Computed values

At the HSE06 on r2SCAN geometries level, a Ga atom (bonded to 4 O; 3.51 Å from the defect) at interstitial H (charge -1; as H on metal; nearest metals In at 1.7 Å, Ga at 2.9 Å, In at 2.9 Å, Ga at 3.4 Å and Ga at 3.5 Å) in low-density amorphous InGaZnO4 (5.53 g/cm³) (remark: such values missed their lab check; a learned potential made the glass; usually not the lowest form at this charge; includes a lasting rearrangement of the glass) shows a C_Q(⁷¹Ga) of 19.1 MHz.